Computed values

hexagonal Lu5IrSb3 (P6_3/mcm)
functional: r²SCAN
density: 10.96 g/cm^3
formation energy with respect to competing phases: 153 meV atom⁻¹
cohesive energy: 4.98 eV atom⁻¹
density of states at the Fermi energy: 0.54 per eV per atom